First-principles data

orthorhombic ThRhC2 [Amm2, No. 38] was studied in PBEsol, where its E_form equals -0.33 eV/atom.

rhombohedral Pt4SiP7 [R3, No. 146] was studied in r²SCAN, where its E_form equals -0.71 eV/atom.

Within r²SCAN, rhombohedral MgMnAu5Zn3 [R3m, No. 160] is found to have an E_form of -0.32 eV/atom.

Rb2BiF5 [Cmcm] was studied in r²SCAN, where its E_form equals -2.80 eV/atom.

Within r2SCAN+rVV10, orthorhombic Ba5Pd3Sn2 [Cmcm, No. 63] is found to have an E_form of -0.61 eV/atom.

Within r²SCAN, rhombohedral RbAuF6 [R-3, No. 148] is found to have an E_form of -1.71 eV/atom.

tetragonal LiRhIrSi2 [P4/nmm, No. 129] was studied in r²SCAN, where its E_form equals -0.72 eV/atom.

monoclinic Hf2N2ICl [P2_1/m, No. 11] was studied in r2SCAN+D4, where its E_form equals -1.93 eV/atom.